* Zn₂LaSrSi₂ (Pmma, no. 51): SevenNet-l3i5 (machine-learned potential) wavenumber of the lowest-lying optical phonon at the Brillouin zone centre (negative if imaginary) 54.16 cm^-1
* IrMn₂Cr (Fm3̄m, no. 225): GGA-PBEsol (remark: doubtful) wavenumber of the lowest-lying optical phonon at the Brillouin zone centre (negative if imaginary) 208.7 cm^-1
* AlZnCsP₂ (C2/m, no. 12): GGA-PBEsol wavenumber of the lowest-lying optical phonon at the Brillouin zone centre (negative if imaginary) 43.63 cm^-1
* AlB2-type CrB₂ (P6/mmm, no. 191), (0001)-plane biaxial strain: +1.5%: BEEF-vdW (remark: doubtful) wavenumber of the lowest-lying optical phonon at the Brillouin zone centre (negative if imaginary) 421.8 cm^-1
* AgBaSi₆ (P4/mmm, no. 123): PET-OMat-S (machine-learned potential) wavenumber of the lowest-lying optical phonon at the Brillouin zone centre (negative if imaginary) 66.12 cm^-1
* ordered Sn₀.₂Ge₀.₈S₀.₄Te₀.₆ (Cm, no. 8): SevenNet-l3i5 (machine-learned potential) wavenumber of the lowest-lying optical phonon at the Brillouin zone centre (negative if imaginary) 36.80 cm^-1
* La4PdO8 (Cmmm): CHGNet 0.3.0+D3(BJ) (machine-learned potential) wavenumber of the lowest-lying optical phonon at the Brillouin zone centre (negative if imaginary) -118.6 cm^-1
* Zn₂Pt₃Hf (P4/mmm, no. 123): PET-MAD-S 1.6 (machine-learned potential) (remark: doubtful: it relaxed to a cell whose proportions differ from the given one's by over 8%) wavenumber of the lowest-lying optical phonon at the Brillouin zone centre (negative if imaginary) 66.42 cm^-1
* In₂Sc₄BN₇ (I4mm, no. 107): MACE-MPA-0 (machine-learned potential) wavenumber of the lowest-lying optical phonon at the Brillouin zone centre (negative if imaginary) -586.2 cm^-1
* Co8NiAg (P3m1): SevenNet-0 (machine-learned potential) wavenumber of the lowest-lying optical phonon at the Brillouin zone centre (negative if imaginary) 32.26 cm^-1
* Co₅Ta (C2/m, no. 12): GGA-PBEsol wavenumber of the lowest-lying optical phonon at the Brillouin zone centre (negative if imaginary) 136.3 cm^-1
* Ga₂Cu₂La (P4/nmm, no. 129): MACE-MPA-0 (machine-learned potential) wavenumber of the lowest-lying optical phonon at the Brillouin zone centre (negative if imaginary) 50.19 cm^-1
* Mn₃Mg₄S₆Se (R3m, no. 160): SevenNet-0 (machine-learned potential) wavenumber of the lowest-lying optical phonon at the Brillouin zone centre (negative if imaginary) 32.99 cm^-1
* monoclinic ferrocene (C₁₀H₁₀Fe), at a pressure of 4 GPa: HSE06+D3(BJ) wavenumber of the lowest-lying optical phonon at the Brillouin zone centre (negative if imaginary) 68.72 cm^-1
* Sc₃B₂N₅ (I4̄m2, no. 119): PET-MAD-S 1.6 (machine-learned potential) wavenumber of the lowest-lying optical phonon at the Brillouin zone centre (negative if imaginary) -138.6 cm^-1
* HgZn3S2Se2 (Pmm2): HSE12s wavenumber of the lowest-lying optical phonon at the Brillouin zone centre (negative if imaginary) 33.53 cm^-1
* CaK₂Cl₄ (I4/mmm, no. 139): PET-MAD-S 1.6+D3(BJ) (machine-learned potential) wavenumber of the lowest-lying optical phonon at the Brillouin zone centre (negative if imaginary) -38.03 cm^-1
* In₄CoNi₇ (P6̄m2, no. 187): MACE-MPA-0 (machine-learned potential) wavenumber of the lowest-lying optical phonon at the Brillouin zone centre (negative if imaginary) -71.32 cm^-1
* Ba2ZrO2Se2 (I4/mmm): SevenNet-0 (machine-learned potential) wavenumber of the lowest-lying optical phonon at the Brillouin zone centre (negative if imaginary) -212.3 cm^-1
* Pt₉Ti₂Mg (P4/mmm, no. 123): SevenNet-l3i5 (machine-learned potential) wavenumber of the lowest-lying optical phonon at the Brillouin zone centre (negative if imaginary) 53.38 cm^-1
* ordered ZnS₀.₅Se₀.₂₅Te₀.₂₅ (Pm, no. 6): PET-OMAD-S (machine-learned potential) wavenumber of the lowest-lying optical phonon at the Brillouin zone centre (negative if imaginary) 45.68 cm^-1
* ZrPd5Zn (P4/mmm): GGA-PBEsol wavenumber of the lowest-lying optical phonon at the Brillouin zone centre (negative if imaginary) 101.6 cm^-1
* Rb2CaHgF6 (Fm-3m): r2SCAN meta-GGA wavenumber of the lowest-lying optical phonon at the Brillouin zone centre (negative if imaginary) -69.26 cm^-1
* Al₂InSb₃ (Imm2, no. 44), [010], [100] shear strain component = +0.75%: MACE-MPA-0 (machine-learned potential) wavenumber of the lowest-lying optical phonon at the Brillouin zone centre (negative if imaginary) 52.05 cm^-1